{"formula": "In3NbS6", "sg": "No. 12", "xc": "r2SCAN+rVV10", "total magnetic moment per atom [μB/atom]": 0.00}
{"formula": "CoNi6Ga", "sg": "No. 123", "xc": "DFT-r2SCAN", "total magnetic moment per atom [μB/atom]": 0.69}
{"formula": "Pt3InAs5", "sg": "No. 29", "xc": "r2SCAN+rVV10", "total magnetic moment per atom [μB/atom]": 0.00}
{"formula": "CoSbO3", "sg": "No. 148", "xc": "r2SCAN+U+rVV10", "total magnetic moment per atom [μB/atom]": 0.00}
{"formula": "Nb2Te5", "sg": "No. 63", "xc": "r2SCAN+rVV10", "remark": "the magnetic order is undecided", "total magnetic moment per atom [μB/atom]": 0.01}
{"formula": "SrOs2O6", "sg": "No. 162", "xc": "DFT-r2SCAN", "total magnetic moment per atom [μB/atom]": 0.00}
{"formula": "LaTaCuSi", "sg": "No. 63", "xc": "DFT-r2SCAN", "total magnetic moment per atom [μB/atom]": 0.00}
{"formula": "BaIn2BiSb", "sg": "No. 164", "xc": "r2SCAN+rVV10", "total magnetic moment per atom [μB/atom]": 0.00}
{"formula": "BaLa2MnO6", "sg": "Cmcm", "xc": "r2SCAN+U", "total magnetic moment per atom [μB/atom]": 0.00}
{"formula": "Ti2SeS2", "sg": "No. 2", "xc": "r2SCAN+rVV10", "total magnetic moment per atom [μB/atom]": 0.00}
{"formula": "RuSiO6", "sg": "P-1", "xc": "r2SCAN+U+rVV10", "total magnetic moment per atom [μB/atom]": 0.06}
{"formula": "TaPtTe3", "sg": "No. 12", "xc": "r2SCAN+rVV10", "total magnetic moment per atom [μB/atom]": 0.00}
{"formula": "C2N2S", "sg": "Pbca", "xc": "HSE06+D3", "total magnetic moment per atom [μB/atom]": 0.00}
{"formula": "La2ZnO4", "sg": "No. 139", "xc": "DFT-r2SCAN", "total magnetic moment per atom [μB/atom]": 0.00}
{"formula": "BaAu3GaS4", "sg": "No. 142", "xc": "DFT-r2SCAN", "total magnetic moment per atom [μB/atom]": 0.00}
{"formula": "HfVO3", "sg": "No. 161", "xc": "r2SCAN+U", "total magnetic moment per atom [μB/atom]": 0.00}